r²SCAN+rVV10 run on bare Ru(0001) slab, reaction CoCp2 → C10H9Co* + H* (by C-H scission; CoCp2 = bis(cyclopentadienyl)cobalt) at a full inhibitor layer of acetic acid (bound by AcOH → C2H3O2* + ½ H2; 7.6 per nm²), less one molecule per cell,, 1.57 nm² cell finished: C–H distance between the reacting atoms in the transition state = 1.68 angstrom, H–Ru distance between the reacting atoms in the transition state = 1.92 angstrom, C–Ru distance between the reacting atoms in the transition state = 3.51 angstrom
r²SCAN+rVV10 run on bare Cu(111) slab, reaction Ru(EtCp)2 → C14H17Ru* + H* (by C-H scission; Ru(EtCp)2 = bis(ethylcyclopentadienyl)ruthenium) at a full inhibitor layer of 1,2,4-triazole (bound by triazole → C2H2N3* + ½ H2; 5.4 per nm²), 1.48 nm² cell (remark: the inhibitors move aside, over an unknown barrier) finished: C–H distance between the reacting atoms in the transition state = 1.89 angstrom, H–Cu distance between the reacting atoms in the transition state = 1.77 angstrom, C–Cu distance between the reacting atoms in the transition state = 2.18 angstrom
r²SCAN+rVV10 run on bare W(110) slab, reaction Al(iBu)3 → C12H26Al* + H* (by C-H scission; Al(iBu)3 = triisobutylaluminium) at a full inhibitor layer of aniline (bound by aniline → C6H6N* + ½ H2; 2.7 per nm²), 1.48 nm² cell finished: C–H distance between the reacting atoms in the transition state = 1.46 angstrom, H–W distance between the reacting atoms in the transition state = 2.15 angstrom, C–W distance between the reacting atoms in the transition state = 2.84 angstrom
r²SCAN+rVV10 run on clean TiN(100) surface, reaction Mo(cht)(CO)3 → C10H7MoO3* + H* (by C-H scission, on the surface's metal atoms; Mo(cht)(CO)3 = tricarbonyl(cycloheptatriene)molybdenum) at a full inhibitor layer of pyridine (bound by pyridine → C5H4N* + ½ H2; 4.5 per nm²), 1.78 nm² cell finished: C–H distance between the reacting atoms in the transition state = 1.43 angstrom, H–Ti distance between the reacting atoms in the transition state = 2.50 angstrom, C–Ti distance between the reacting atoms in the transition state = 2.29 angstrom
r²SCAN+rVV10 run on bare Mo(110) slab, reaction Ta(NtBu)(NMe2)3 → C10H26N4Ta* + H* (by C-H scission; Ta(NtBu)(NMe2)3 = (tert-butylimido)tris(dimethylamido)tantalum) at a full inhibitor layer of (dimethylamino)trimethylsilane (bound by SiMe3(NMe2) → SiC5H14N* + ½ H2; 2.0 per nm²), 1.54 nm² cell finished: C–H distance between the reacting atoms in the transition state = 1.78 angstrom, H–Mo distance between the reacting atoms in the transition state = 1.92 angstrom, C–Mo distance between the reacting atoms in the transition state = 2.69 angstrom